Calculated properties

Sr4Cu2Au5 in P2/m / DFT (r2SCAN) / electric field gradient Vzz at Cu 5.27 ×10²¹ V/m² / Cu-site field-gradient asymmetry parameter 0.14 / magnitude of CQ(Cu) 28.0 MHz / max. NQR freq. (Cu) 14.1 MHz
VP4 in No. 15 / hybrid DFT (HSE06) / calculated band-gap energy 1.03 eV
Cs4V2O3(SO4)4 in No. 2 / DFT (r2SCAN) / cesium 5p occupation number per atom 6.0 / Cs 5p-band center vs. VBM (occupied states) -5.56 eV / vanadium 3d occupation number per atom 2.9 / V 3d-band center vs. VBM (occupied states) -3.57 eV / sulfur 3p occupation number per atom 1.2 / S 3p-band center vs. VBM (occupied states) -5.95 eV
MgMo3S4 in No. 2 / GW (G0W0 from r2SCAN) / calculated band-gap energy 1.72 eV
K2LiPuCl6 in No. 14 / r2SCAN+U / magnitude of ms(Pu) with SOC 4.56 μ_B / total spin moment M_spin with spin–orbit coupling (SOC) 4.86 μB per formula unit
V8Cr2Ir in C2/m / DFT (r2SCAN) / stiffness coefficient c11 311 GPa / stiffness coefficient c12 186 GPa / stiffness coefficient c13 194 GPa / stiffness coefficient c22 310 GPa / stiffness coefficient c23 197 GPa / stiffness coefficient c33 299 GPa
CoNi2 in No. 11 / DFT (r2SCAN) / net magnetic moment μ 1.09 Bohr magnetons per atom
LiC3O3N3H3Cl in No. 160 / r2SCAN+rVV10 / electric field gradient Vzz at O -14.1 ×10²¹ V/m² / O-site field-gradient asymmetry parameter 0.54 / magnitude of CQ(O) 8.70 MHz / max. NQR freq. (O) 2.48 MHz / electric field gradient Vzz at N -6.72 ×10²¹ V/m² / N-site field-gradient asymmetry parameter 0.50
CaSc2S3 in No. 164 / DFT (r2SCAN) / (ρλ)_max (worst transport axis) 178 ×10⁻¹⁶ Ω m²
Y2Ni4Zn5 in Fmmm / DFT (r2SCAN) / (ρλ)_max (worst transport axis) 25.2 ×10⁻¹⁶ Ω m²
LiNiUSe3 in P21/m / DFT (r2SCAN) / occupied Se 4p band center relative to the Fermi level -3.12 eV
ZrNiPb half-Heusler / DFT (r2SCAN) / V/N 19.8 A^3/atom
Rb2AgBrF8 in No. 71 / DFT (r2SCAN) / energy offset between the first and second valence bands 0.95 eV
C6H8N10O11 in P-1 / r2SCAN+rVV10 / H–N nearest-neighbor distance 1.02 Å / O–N nearest-neighbor distance 1.23 Å / C–N nearest-neighbor distance 1.30 Å / C–O nearest-neighbor distance 1.34 Å
Y3CoGa3Ge2 in No. 189 / DFT (r2SCAN) / (ρλ)_max (worst transport axis) 35.1 ×10⁻¹⁶ Ω m²
TiSnS2 in No. 166 / DFT (r2SCAN) / occupied S 3p band center relative to the Fermi level -4.02 eV